First-principles data

At the r²SCAN+U level, johannsenite (MnCaSi2O6) shows a density of 3.55 g/cm3 and a formation energy with respect to competing phases of 0 meV atom⁻¹. In the lab, it shows a density of 3.6 g/cm³ (johannsenite).

According to r²SCAN+U, Ti2CrO6 (P-42_1m) has a ΔEf of -2.85 eV atom⁻¹.

According to DFT (r2SCAN), a (10-12)-oriented surface of CrNaTe2 (P6_3/mmc) has a work function φ of 4.48 eV.

At the PBEsol+DMFT at 600 K with U = 6 eV and a fixed double counting level, Mn2TcB (Cmcm) (u: 6.0, double counting: fixed, bands: pbesol, kelvin: 600) shows a magnetic-ion contribution to the states at the poorer edge of the DMFT gap (0 if there is no gap or a wide band sets it) of 0.00 %.